Computed values

PBEsol run on tetragonal HfZrIr₄Zn₂ [P4/mmm, #123], scandium atom occupying a zirconium lattice site, 1 out of 4 finished: energy of substitution = -0.05 eV
OFR2 run on L12 TaRh₃, cadmium atom occupying a tantalum lattice site, 1 out of 8 (remark: doubtful: it includes the strain energy of another functional's geometry) finished: energy of substitution = 2.55 eV
PBEsol run on L12 PtNi₃ [Pm3̄m, #221], manganese atom occupying a nickel lattice site, 1 out of 24 finished: energy of substitution = -0.42 eV
r2SCAN run on triclinic silver(II) sulfate (AgSO₄) [P1̄, #2], chlorine atom occupying a sulfur lattice site, 1 out of 6 (remark: doubtful) finished: energy of substitution = 6.20 eV
MACE-MPA-0 (machine-learned potential) run on tetragonal Ga₄Al₂P₃As₃ [P4̄m2, #115], silicon atom occupying a gallium lattice site (site 1 of 2), 1 out of 16 finished: energy of substitution = 0.74 eV
r2SCAN run on LaRhSn2 [C2/m], Sr substituting for La (14-fold site), 1 in 8 finished: energy of substitution = 0.70 eV
MACE-MPA-0 (machine-learned potential) run on tetragonal YMo₂Si₂C [P4/mmm, #123], germanium atom occupying a silicon lattice site, 1 out of 16 finished: energy of substitution = 0.28 eV
HSE06 run on Hf2ZrTaSi2 [Fmm2], Nb substituting for Hf, 1 in 12 finished: energy of substitution = 0.28 eV